First-principles data

vdW-DF3-opt2 gives Hg2Zn4S3Se3 (space group P3m1) an electron effective mass m* of 0.05 mₑ.
PBEsol gives Ca3PBrI2 (space group Pm) (remark: doubtful: it relaxed to a cell whose proportions differ from the given one's by over 8%) an electron effective mass m* of 0.68 mₑ.
AM05 gives NaLuTe2 (space group R-3m) an electron effective mass m* of 0.40 mₑ.
PBEsol gives LiAgGa2Te4 (space group I-42m) (remark: doubtful) an electron effective mass m* of 0.08 mₑ.
r2SCAN gives Zn5S2Se2Te (space group Imm2) an electron effective mass m* of 0.15 mₑ.
PBEsol gives NaLaTe2 (space group P-3m1) an electron effective mass m* of 0.73 mₑ.
HISS predicts that MgTa2O6 (space group Amm2) (remark: doubtful) has an electron effective mass m* of 1.43 mₑ.
rVV10 predicts that YHI2 (space group P63/mmc) has an electron effective mass m* of 0.73 mₑ.
r2SCAN predicts that SrCaCl4 (space group P4/nmm) (SL with (m, n) = (2, 2)) (remark: doubtful) has an electron effective mass m* of 0.88 mₑ.
OFR2 gives Cu2Al2Se3Te (space group C2) an electron effective mass m* of 0.14 mₑ.
HSE06 predicts that LaBiFeAlO6 (space group R3) (remark: not the ground state) has an electron effective mass m* of 0.86 mₑ.
PBEsol gives Ca2MgTe3 (space group Cc) an electron effective mass m* of 0.26 mₑ.
AM05 predicts that Ca3S2Se (space group P-3m1) has an electron effective mass m* of 0.39 mₑ.
rVV10 predicts that HfZrTiTeO5 (space group P1) has an electron effective mass m* of 2.53 mₑ.
PBEsol predicts that Ga4AlP3As2 (space group R3m) has an electron effective mass m* of 0.10 mₑ.
TPSS predicts that MnScAlS2Se2 (space group P1) has an electron effective mass m* of 2.09 mₑ.